Computed values

Crystal & Symmetry & System & Theory & Remark & Result & experiment \\
\hline
NaBeP & P4/nmm & - & r2SCAN & - & mean lattice thermal conductivity at 300 K 10.50 W/(m K); lattice thermal conductivity across the c axis at 300 K 13.43 W/(m K); lattice thermal conductivity along the c axis at 300 K 4.630 W/(m K); mean lattice thermal conductivity at 300 K with a single isotope of each element 10.50 W/(m K) & - \\
B2AsP & P3m1 & 3 + 3 superlattice & PBEsol & - & mean lattice thermal conductivity at 300 K 298.7 W/(m K); lattice thermal conductivity across the c axis at 300 K 395.1 W/(m K); lattice thermal conductivity along the c axis at 300 K 106.0 W/(m K); mean lattice thermal conductivity at 300 K with a single isotope of each element 323.1 W/(m K) & - \\
MgZrN2 & R-3m & -3% biaxial strain in the (0001) plane & PET-OMat-S (machine-learned potential) & - & mean lattice thermal conductivity at 300 K 21.75 W/(m K); lattice thermal conductivity across the c axis at 300 K 25.59 W/(m K); lattice thermal conductivity along the c axis at 300 K 14.07 W/(m K); mean lattice thermal conductivity at 300 K with a single isotope of each element 22.80 W/(m K) & - \\
Ga2BAs3 & P3m1 & - & PET-OMat-S (machine-learned potential) & - & mean lattice thermal conductivity at 300 K 17.03 W/(m K); lattice thermal conductivity across the c axis at 300 K 17.34 W/(m K); lattice thermal conductivity along the c axis at 300 K 16.41 W/(m K); mean lattice thermal conductivity at 300 K with a single isotope of each element 17.34 W/(m K) & - \\
Li4MgZn3As4 & P-43m & - & r2SCAN & - & mean lattice thermal conductivity at 300 K 5.248 W/(m K); mean lattice thermal conductivity at 300 K with a single isotope of each element 5.404 W/(m K) & - \\
Ga4AsN3 & P-43m & - & PBEsol & metallic, and in good metals electrons carry most of the heat; the lattice part leaves out scattering by electrons, so may be too high & mean lattice thermal conductivity at 300 K 29.16 W/(m K); mean lattice thermal conductivity at 300 K with a single isotope of each element 29.91 W/(m K) & - \\
anatase-type tin dioxide & - & - & PBEsol & - & mean lattice thermal conductivity at 300 K 19.11 W/(m K); lattice thermal conductivity across the c axis at 300 K 21.62 W/(m K) & SnO2 (P42/mnm): thermal conductivity = 0.29 W/(cm K); SnO2 (rutile, P42/mnm): thermal conductivity = 55 W/(m K) (in the basal plane) \\
B4 magnesium selenide & - & - & PET-OMAD-S (machine-learned potential) & - & mean lattice thermal conductivity at 300 K 12.45 W/(m K); lattice thermal conductivity across the c axis at 300 K 11.77 W/(m K); lattice thermal conductivity along the c axis at 300 K 13.81 W/(m K); mean lattice thermal conductivity at 300 K with a single isotope of each element 13.08 W/(m K) & - \\
magnesium indium oxide (MgIn2O4) & R3m & - & PET-OMat-S (machine-learned potential) & - & mean lattice thermal conductivity at 300 K 13.01 W/(m K); lattice thermal conductivity across the c axis at 300 K 13.30 W/(m K); lattice thermal conductivity along the c axis at 300 K 12.43 W/(m K); mean lattice thermal conductivity at 300 K with a single isotope of each element 13.04 W/(m K) & - \\
h-magnesium oxide & - & P = 4 GPa & PET-OMat-S (machine-learned potential) & - & mean lattice thermal conductivity at 300 K 79.27 W/(m K); lattice thermal conductivity across the c axis at 300 K 56.76 W/(m K); lattice thermal conductivity along the c axis at 300 K 124.3 W/(m K); mean lattice thermal conductivity at 300 K with a single isotope of each element 85.75 W/(m K) & MgO (Fm-3m) at ambient pressure: thermal conductivity = 36 W/(m K) (approximate value), thermal conductivity = 40 W/(m K) (298 K) \\
NaBeAs & P6_3/mmc & - & PET-OMat-S+D3(BJ) (machine-learned potential) & - & mean lattice thermal conductivity at 300 K 11.88 W/(m K); lattice thermal conductivity across the c axis at 300 K 16.23 W/(m K); lattice thermal conductivity along the c axis at 300 K 3.185 W/(m K); mean lattice thermal conductivity at 300 K with a single isotope of each element 11.88 W/(m K) & - \\
ordered Si0.5Ge0.5O2 & I-4m2 & - & PET-OMat-S (machine-learned potential) & - & mean lattice thermal conductivity at 300 K 27.81 W/(m K); lattice thermal conductivity across the c axis at 300 K 26.09 W/(m K); lattice thermal conductivity along the c axis at 300 K 31.25 W/(m K); mean lattice thermal conductivity at 300 K with a single isotope of each element 28.44 W/(m K) & - \\